Calculated properties

reaction 9 Cu(P(CH3)3)(acac)(g) + 9 [Al(CH3)2Cl]2(g) → Cu9Al4(s) + 9 Al(acac)Cl2(g) + 5 Al(CH3)3(g) + 9 P(CH3)3(g) + 21 CH3(g), acac: acetylacetonate by ωB97M(2) with measured sublimation enthalpies and rev-vdW-DF2's formation energy of the solid (remark: the same calculation in ωB97M-V missed its lab check) -> change in enthalpy on reaction, ΔH, at 298 K 28.89 eV
reaction of Ni(CO)4(g) with 2 O2(g) to give Ni(s) and 4 CO2(g) by ωB97M(2) with measured sublimation enthalpies (remark: the same calculation in ωB97M-V missed its lab check) -> change in enthalpy on reaction, ΔH, at 298 K -7.61 eV
the reaction Co(Me-amd)2(g) + 1/2 CH3OH(g) → Co(s) + 4 HCN(g) + 1/2 CO(g) + 4 CH4(g), Me-amd: N,N'-dimethylacetamidinate by ωB97M-V with measured sublimation enthalpies (remark: this method missed its lab check) -> change in enthalpy on reaction, ΔH, at 298 K 1.61 eV
deposition of solid W by WF6(g) + B2H6(g) → W(s) + 2 BF3(g) + 3 H2(g) by ωB97M-V with measured sublimation enthalpies (remark: this method missed its lab check) -> change in enthalpy on reaction, ΔH, at 298 K -4.98 eV
reaction Ir(EtCp)(chd)(g) + 3/2 O3(g) → Ir(s) + cyclo[C(CHCH3)CHCHCHCH](g) + C6H6(g) + 3/2 O2(g) + 3/2 H2O(g), chd: 1,3-cyclohexadiene by CCSD(T) with measured sublimation enthalpies -> change in enthalpy on reaction, ΔH, at 298 K -5.17 eV
reaction 5 MoCl4(g) + 29/3 SiH3CH3(g) → Mo5Si3(s) + 20/3 SiCl3CH3(g) + 13 H2(g) + 3 CH4(g) by ωB97M-V with measured sublimation enthalpies and rev-vdW-DF2's formation energy of the solid (remark: this method missed its lab check) -> change in enthalpy on reaction, ΔH, at 298 K -24.81 eV
the reaction Ti(CH3)2Cp2(g) + 2 SiHCl3(g) + 18 H2(g) → TiSi2(s) + 12 CH4(g) + 6 HCl(g) by ωB97M(2) with measured sublimation enthalpies and rev-vdW-DF2's formation energy of the solid (remark: the same calculation in ωB97M-V missed its lab check) -> change in enthalpy on reaction, ΔH, at 298 K -7.70 eV
deposition of MoSi2(s) from MoI4(g) and 4 SiH3Cl(g), releasing 2 SiCl2(g), 6 H2(g) and 2 I2(g) by ωB97M-V with measured sublimation enthalpies and rev-vdW-DF2's formation energy of the solid (remark: this method missed its lab check) -> change in enthalpy on reaction, ΔH, at 298 K 1.06 eV
reaction Rh(hfac)(CO)2(g) + 7/8 O2(g) → Rh(s) + 5/4 CF4(g) + 23/4 CO(g) + HF(g), hfac: hexafluoroacetylacetonate by CCSD(T) with measured sublimation enthalpies -> change in enthalpy on reaction, ΔH, at 298 K -2.27 eV
reaction 2 NiCp2(g) + 13/4 [AlH(CH3)2]2(g) → Ni2Al3(s) + 7/2 Al(CH3)3(g) + 4 CpH(g) + 5/2 CH4(g) by CCSD(T) with measured sublimation enthalpies and rev-vdW-DF2's formation energy of the solid -> change in enthalpy on reaction, ΔH, at 298 K -2.78 eV